With HSE, we obtain for CaGeN2 (Pca2_1) a calculated direct gap E_g^dir of 3.81 eV and a calculated E_g^SOC of 3.80 eV. With HSE, we obtain for Ta3CoY2Ba6O18 (R-3) a calculated direct gap E_g^dir of 4.68 eV and a calculated E_g^SOC of 4.63 eV. Calculations on Pd3P4S2 (Pbca) with HSE yield a calculated direct gap E_g^dir of 1.62 eV. Calculations on Nb3TiTe3I5 (Cm) with HSE yield a calculated direct gap E_g^dir of 1.06 eV.